First-principles data

r2SCAN+rVV10 run on HCOOH adsorption complex on hydroxylated wz-ZnO(10-10) (3.0 terminal OH/nm², 3.0 bridging OH/nm², 3.0 H2O/nm²), associative (non-dissociative) adsorption at 0.75 nm⁻² (remark: not checked against measurements; at best metastable, as a reacted form is lower in r2SCAN+rVV10) finished: adsorption energy E_ads (negative = exothermic) = -0.84 eV
HSE06 run on HfZrO4 [Cmmm], In on Hf's site (remark: a lower state may be missing; a charge may not be stable; not checked against measurements) finished: PL band width W(300 K) for electron capture by the 0 state = 0.75 eV
RPBE on r2SCAN+rVV10 geometries run on 1H-MoS2 monolayer, free-standing, with two side-by-side S vacancies in the upper S plane and one Ir atom (remark: the same calculation in r2SCAN+rVV10 missed its lab check) finished: binding strength at the deepest site, measured from the isolated atom (positive if bound) = 4.71 eV, energy at the most stable site relative to an adatom on the pristine sheet = -2.27 eV
PBEsol run on rutile TiO2, (111) film at 25% of the full misfit strain on WO2, space group C2/c (remark: not checked against measurements) finished: frequency of the lowest optical mode at Γ in the 24-atom cell without LO-TO splitting = 35 cm-1, maximum optical phonon frequency at Γ (24-atom cell, LO–TO splitting neglected) = 785 cm-1
RPBE//r2SCAN+rVV10 run on NH2- and H-covered AlN(10-10), each outermost Al bearing one NH2 and each outermost N one H, reaction N-H* + AlEt3 → N-AlEt2* + C2H6 (first ligand exchange), periodic surface cell, 0.93 nm² (remark: r2SCAN+rVV10 missed its lab check on barriers) finished: surface reaction barrier from the adsorbed reactant, E_act = 1.32 eV, energy of the transition state above the separated reactants = 1.29 eV, E_b,rev referenced to the adsorbed products = 2.26 eV
optB88-vdW//rev-vdW-DF2 run on HfSi(210) surface reaction SiHCl* → SiH* + Cl* (Si-terminated slab, cell edges b < c < a) (remark: not checked against measurements) finished: reaction energy with each species adsorbed separately = -0.21 eV
transition-state theory on HSE06-D3(BJ)//r2SCAN+rVV10 run on Cl-covered Si(001)-2×1, reaction SiCl2(g) + Cl* → SiCl3* (insertion in a surface bond) at a surface Ge atom next to Si, 2.36 nm² cell (remark: not checked against measurements) finished: common logarithm of the rate constant in s⁻¹ for the adsorbed reactant to cross the barrier at 800 °C = 10.7, common logarithm of the rate constant in s⁻¹ for the adsorbed reactant to cross the barrier at 1000 °C = 10.9
harmonic transition-state theory on rev-vdW-DF2 run on the reaction Al(N(CH3)2)I* → Al(N(CH3)2)* + I* on Al-terminated Al3Ta(110) (remark: this method missed its lab check on barriers) finished: log₁₀ of the forward rate constant k_f (s⁻¹) at 200 °C = 5.1, log₁₀ of the forward rate constant k_f (s⁻¹) at 300 °C = 6.3, log₁₀ of the forward rate constant k_f (s⁻¹) at 400 °C = 7.2, log10 of the backward rate constant in site⁻¹ s⁻¹ at 300 °C and unit coverages = 12.0
scalar-relativistic CCSD(T) run on isolated neutral Ga–W atom pair, state: lowest found, energy reference: free atoms (remark: not checked against measurements; lacks spin-orbit coupling, which matters here) finished: pair interaction energy at an interatomic distance of 1 Å = 169.7 eV, pair interaction energy at an interatomic distance of 1.1 Å = 107.3 eV, pair interaction energy at an interatomic distance of 1.2 Å = 68.42 eV, pair interaction energy at an interatomic distance of 1.3 Å = 43.88 eV, pair interaction energy at an interatomic distance of 1.4 Å = 28.21 eV, pair interaction energy at an interatomic distance of 1.5 Å = 18.05 eV
a collision-limit estimate on PBE0-D3(BJ) run on gas-phase reaction BH2Et → BH2 + Et (remark: not checked against measurements) finished: upper-limit estimate of log10(k_∞ / s⁻¹) at T = 200 °C = -27.2, upper-limit estimate of log10(k_∞ / s⁻¹) at T = 300 °C = -19.1, upper-limit estimate of log10(k_∞ / s⁻¹) at T = 400 °C = -13.5
HSE06 on r2SCAN geometries run on low-density a-InGaZnO4 (ρ = 5.24 g/cm³), O atom (bonded to 1 In, 1 Ga and 2 Zn; 3.95 Å from the defect) at an O vacancy holding one H (charge -1; as H on metal; the missing O was bonded to 1 Ga and 2 Zn; nearest metals Zn at 1.3 Å, Zn at 1.6 Å, Ga at 1.7 Å, In at 3.1 Å and Zn at 3.5 Å) (remark: such values missed their lab check; a learned potential made the glass; metals trap two of the electrons, and in HSE06 such forms are almost never as stable as charge +1) finished: nuclear quadrupole coupling constant C_Q of ¹⁷O = -4.01 MHz
r2SCAN+rVV10 run on MeOH adsorbed on fluorinated bixbyite In2O3(111), with 3.4 bridging F per nm², associative (non-dissociative) adsorption at 0.56 nm⁻² finished: minimum O-In distance between adsorbate O and surface In = 2.25 angstrom, shortest hydrogen bond donated by the adsorbate's O-H group, H···F distance = 1.58 angstrom, largest adsorption-induced change in O-H bond length = 0.034 angstrom, largest adsorption-induced change in C-O bond length = 0.020 angstrom, largest adsorption-induced change in C-H bond length = -0.008 angstrom
PBE0-D3(BJ)//ωB97X-D3(BJ) run on the product complex of the gas-phase ligand exchange Al(CH3)2Cl + BH3 → AlH(CH3)Cl + BH2CH3, singlet (remark: not checked against measurements) finished: ΔH(298 K) relative to separated reactants = -158.9 kJ mol⁻¹
r2SCAN run on Ge-doped ZnO (P63mc, 6.25% of Zn sites substituted, 2.6×10²¹ cm⁻³), neutral dopants in a periodic supercell, undoped r2SCAN lattice parameters, without SOC (remark: not checked against measurements) finished: ratio of doped to pristine conduction band velocity where E_F would lie with one electron per dopant, corrected for the array's zone folding = 0.87, unfolded CB spectral weight at E_F assuming 1 e⁻ per dopant = 62 %, Ge character of the conduction band at the Fermi level corresponding to one electron per dopant = 8.7 %, projected weight of the undoped conduction band on the atom to be replaced, at the level one electron per dopant would reach = 2.6 %
r2SCAN run on Lu8Te [P-62m], r2SCAN structure finished: average Fermi velocity = 3.30 ×10⁵ m/s
r2SCAN run on diffusion of H along the coincidence interface between Rh(111) and N-terminated TiN(111), 16:13 surface unit cells, twist angle 13.9°, in-plane strain in TiN of -0.4% and -0.4% (remark: this method missed its lab check; an idealized interface) finished: energy of H in the substitutional position above its ground-state configuration there = 0.03 eV, ΔE(H_i) relative to the most stable H state there = 0.00 eV